Calculated properties

| Formula | Space group | Case | observed | Method | Remark | ΔH_f [eV per atom] |
|---|---|---|---|---|---|---|
| HfZr2SnSe8 | C2/m | - | - | PBE+D3(BJ) | - | -1.07 |
| Ti3SiO8 | Immm | - | - | vdW-DF2 | doubtful: it includes the strain energy of another functional's geometry | -3.13 |
| PdNb2O3S3 | Cm | two-dimensional structure, 1-layer-thick film | - | MACE-MPA-0 (machine-learned potential) | doubtful: it includes the strain energy of another functional's geometry | -1.28 |
| TiTa3NbC5 | Imm2 | - | - | DFT (LDA) | doubtful: it includes the strain energy of another functional's geometry | -0.79 |
| ZrTiO4 | P2/c | - | ZrTiO4 (Pbcn): formation enthalpy = -2024.1 kJ/mol (298 K) | TPSS | doubtful: it includes the strain energy of another functional's geometry | -3.25 |
| Ga2AlP2As | Cm | - | - | PET-MAD-S 1.6 (machine-learned potential) | - | -0.56 |
| TaMo3Se8 | Cm | - | - | DFT (LDA) | doubtful: it includes the strain energy of another functional's geometry | -0.74 |
| BaSrTi2O6 | Fm-3m | - | - | LAK | - | -3.47 |
| Mg6P3Br2Cl | R32 | - | - | PET-OMAD-S+D3(BJ) (machine-learned potential) | - | -0.85 |
| ringwoodite (magnesium orthosilicate) | - | - | formation enthalpy = -513.3 kcal/mol (spinel, 298 K) | DFT (r2SCAN) | doubtful: it includes the strain energy of another functional's geometry | -3.08 |
| L12 TaCo3 | Pm-3m | - | - | DFT (LDA) | doubtful: it includes the strain energy of another functional's geometry | -0.33 |
| ordered ZnSe0.75S0.25 | Pm-3m | - | - | DFT (r2SCAN) | - | -0.55 |